Calculated properties

## ullmannite-type IrSbSe (P213), (110) surface, ending in Se over Ir2SbSe, from the bulk band edges
HSE06 hybrid DFT results
electron affinity: 3.6 eV

## C8H14N2O9Sr(100) (C2/c, no. 15), terminated by a half layer of SrO, with H beneath, from the bulk band edges
r²SCAN+rVV10 results
electron affinity: 0.3 eV

## ordered ZnSiSb0.5As1.5(100) (C2, no. 5), terminated by a half layer of SbAs, with ZnSi beneath, from the bulk band edges
HSE06 hybrid DFT results
electron affinity: 4.0 eV

## Mg2Cd3Se5 (I-4m2), (001) surface, ending in half a plane of Cd over Se and Cd, from the bulk band edges
HSE06 hybrid DFT results
electron affinity: 3.9 eV